DFT results

AFQMC gives MgGeS3 (space group R-3) a cohesive energy of 3.712 eV/atom.
AFQMC gives triclinic SrAs2SeS3 (space group P1, #1) a cohesive energy of 3.503 eV/atom.